First-principles data

r²SCAN+SOC gives HgInPSe(11-20) [R3m] (film 10.5 angstroms in thickness) a VBM depth below vacuum of 5.51 eV.

HLE17 gives an isolated sheet of BiSeBr [P3m1] (2-layer stack) (remark: doubtful) a VBM depth below vacuum of 7.20 eV.

DFT-LDA gives BaZnO2(100) [Pna2_1] (film 6.3 angstroms in thickness) a VBM depth below vacuum of 3.57 eV.

r²SCAN+D4 predicts that the (010) surface of InAl3P4 [Cm] (5.9 Å film) has a VBM depth below vacuum of 5.90 eV.

r2SCAN meta-GGA predicts that BaMg2O3(100) [Immm] (film 3.5 angstroms in thickness) has a VBM depth below vacuum of 4.44 eV.

HISS predicts that V2O3(001) [C2/m] (film 12.9 angstroms in thickness) has a VBM depth below vacuum of 5.19 eV.

r²SCAN+D4 gives Ga2AlB2P5(010) [Cm] (film 5.3 angstroms in thickness) a VBM depth below vacuum of 5.58 eV.

PBEsol+D3(BJ) gives the (100) surface of theta-Al2O3 [C2/m] (11.5 Å film) a VBM depth below vacuum of 6.93 eV.

DFT (PBEsol) predicts that the (11-20) surface of Pb3Sn2Se2Te3 [R3m] (8.8 Å film) has a VBM depth below vacuum of 4.54 eV.

r2SCAN meta-GGA gives MgZn2F6(10-10) [P-31m] (film 8.8 angstroms in thickness) a VBM depth below vacuum of 8.11 eV.

HSE12 gives Sr2UCu2S5(010) [C2/m] (film 3.9 angstroms in thickness) a VBM depth below vacuum of 5.09 eV.

DFT (PBEsol) gives YAgOSe(11-20) [R-3m] (film 3.9 angstroms in thickness) a VBM depth below vacuum of 5.20 eV.

HSEsol gives RbSrSb(100) [P4/nmm] (film 11.2 angstroms in thickness) a VBM depth below vacuum of 3.31 eV.

HSE06+D3 gives a sheet of Hf2SSe3 [Pmn21] (1 layer) a VBM depth below vacuum of 6.21 eV.

HSE06 hybrid DFT gives MgHg2Se3(100) [Imm2] (film 4.3 angstroms in thickness) a VBM depth below vacuum of 6.18 eV.

r²SCAN+D3(BJ)-ATM gives RbScTe2(11-20) [R-3m] (film 6.4 angstroms in thickness) a VBM depth below vacuum of 4.20 eV.